Simulation summary

r2SCAN gives Pd$_4$CaSi$_2$ (space group P4$_2$/mnm) a shortest Pd–Si distance of 2.45 Å and a shortest Ca–Si distance of 3.00 Å.